Calculated properties

Within ωB97X-D3(BJ), the exchange reaction SiHI2CH3(g) + Al(CH3)3(g) → SiI2(CH3)2(g) + AlH(CH3)2(g) is found to have an activation entropy at 298 K and 1 bar relative to the separated reactants on the singlet surface of -197.5 J/(mol K) and a ΔE_ZPE (singlet TS minus separated reactants) of 10.0 kJ/mol.

Within ωB97X-D3(BJ), the gas-phase oxidative addition Mo(CH2CHCH2)Cp(CO) + CH4 → MoH(CH2CHCH2)(CH3)Cp(CO) is found to have an activation entropy at 298 K and 1 bar relative to the separated reactants on the singlet surface of -151.0 J/(mol K) and a ΔE_ZPE (singlet TS minus separated reactants) of 0.5 kJ/mol.

the vapor-phase oxidative addition (OA) step RhH(CO)3 + H2S → RhH2(SH)(CO)3 was studied in ωB97X-D3(BJ), where its activation entropy at 298 K and 1 bar relative to the separated reactants on the singlet surface equals -147.3 J/(mol K) and its ΔE_ZPE (singlet TS minus separated reactants) equals 4.0 kJ/mol.

Within ωB97X-D3(BJ), Ta(N(CH3)2)5 + Si2H6 → Ta(N(CH3)2)4(SiH3) + SiH3N(CH3)2 (silylation, gas phase) is found to have an activation entropy at 298 K and 1 bar relative to the separated reactants on the singlet surface of -230.5 J/(mol K) and a ΔE_ZPE (singlet TS minus separated reactants) of 21.4 kJ/mol.

Within ωB97X-D3(BJ), Mo(CH2CHCH2)4 + SiH3N(CH3)2 → Mo(CH2CHCH2)3(N(CH3)2) + SiH3CH2CHCH2 (ligand exchange, gas phase) is found to have an activation entropy at 298 K and 1 bar relative to the separated reactants on the singlet surface of -197.3 J/(mol K) and a ΔE_ZPE (singlet TS minus separated reactants) of 7.6 kJ/mol.

the gas-phase abstraction Rh(MeCp)(chd) + Cl → Rh(cyclo[CH2CHCHCHCHCH])(MeCp) + HCl (chd: 1,3-cyclohexadiene) was studied in ωB97X-D3(BJ), where its activation entropy ΔS‡ at 298 K and 1 bar for the doublet pathway from isolated reactants equals -126.4 J/(mol K) and its ΔZPVE from the separated reactants to the doublet TS equals -14.4 kJ/mol.